Simulation summary

According to DFT-r2SCAN, BaZn3 (space group R-3m) (no spin) has a density of 5.67 g/cm³, a cohesive energy of 1.84 eV/atom and a states at Fermi level of 0.56 per eV per atom.

At the DFT-r2SCAN level, the (110) surface plane of SrSi₆ (space group Cmcm) (alternate slab termination) shows a surface energy of 0.77 J/m².

At the DFT-HSE06 level, Fe₃MnCs₄O₈ (space group C2) shows a volume of 18.3 Å³ per atom.

According to DFT-r2SCAN, Mo₃GaN₅ (space group Cm) (remark: the magnetic order is undecided) has a largest atomic moment of 0.33 μB, a magnetisation of 0.06 T, a size of the spin polarisation at Fermi level of 78 % and a lead of parallel spins over the best other order of 3 meV per magnetic atom.

At the r2SCAN+U level, SrMn(CO3)2 (space group P21) shows a calculated band gap of 4.16 eV.

According to DFT-HSE06, AuMoGeP₃ (space group R3m) has a calculated band gap of 0.93 eV.

According to PBEsol+DMFT at 600 K with a fixed double counting, PdFeSb₄ (space group P2₁/c) (double counting: fixed, kelvin: 600) has a magnetic ions' share of the states at the poorer edge of the gap by DMFT, taken as 0 if there is no gap or a wide band sets it of 0.00 %.

At the DFT-r2SCAN level, Sr3YTiO6 (space group R-3c) shows a volume of 14.4 Å³ per atom.

At the DFT-r2SCAN level, AlBe₂₀Fe₂₀Si₁₉ (space group P4) shows a volume of 9.6 Å³ per atom.

At the r2SCAN+rVV10 level, Ag₃Ru₂As₅ (space group P-1) shows a magnetic moment of 0.00 μB per atom.

According to DFT-r2SCAN, Mn₂Ba₂O₅ (space group Ama2) has a magnetic moment of 0.00 μB per atom.

At the r2SCAN+U level, HfMnLaO₅ (space group Pna2₁) shows a magnetic moment of 0.00 μB per atom.

According to r2SCAN+U, Fe5O8 (space group C2/m) has a largest atomic moment of 3.89 μB, a magnetisation of 0.33 T and a lead of parallel spins over the best other order of -262 meV per magnetic atom.

At the DFT-r2SCAN level, Hg₃Pd₄Ni (space group P4/mmm) shows a formation energy of -0.15 eV per atom.

According to r2SCAN+rVV10, TaAuO₄ (space group C2/c) has a magnetic moment of 0.00 μB per atom.

According to the RPA on formation and cohesion (on r2SCAN's orbitals), AlSi5B23 (space group Cm) has a cohesive energy by the RPA of 5.33 eV per atom and a formation energy by the RPA of -0.02 eV per atom.

At the DFT-r2SCAN level, NiGe3 (space group R-3m) shows a density of 6.54 g/cm³, an energy above competing phases of 60 meV/atom, a cohesive energy of 4.14 eV/atom and a states at Fermi level of 0.24 per eV per atom.

According to DFT-r2SCAN, Cu₃Bi₂Cs₃S₆ (space group C2/m) has a formation energy of -0.73 eV per atom.

At the r2SCAN+rVV10 level, indium antimonate (space group P2₁/c) shows a magnetic moment of 0.00 μB per atom.

At the DFT-PBEsol level, MgVMo3N6 (space group P6322) shows a largest atomic moment of 0.82 μB, a magnetisation of 0.11 T, a size of the spin polarisation at Fermi level of 98 % and a lead of parallel spins over the best other order of 16 meV per magnetic atom.

At the r2SCAN+rVV10 level, CuGaP (space group Imm2) shows a magnetic moment of 0.00 μB per atom.

At the diffusion Monte Carlo on cohesion (with LDA's fixed nodes) level, SbBF₈ (space group Cmcm) shows a cohesive energy by diffusion Monte Carlo of 4.18 eV per atom.

According to DFT-r2SCAN, the (211) surface plane of Ru₂Ca₂O₇ (space group Fd-3m) has a surface energy of 1.49 J/m².

According to r2SCAN+rVV10, CoSb2Te5 (space group P1) has a density of 6.56 g/cm³, an energy above competing phases of 28 meV/atom, a cohesive energy of 3.01 eV/atom and a states at Fermi level of 0.25 per eV per atom.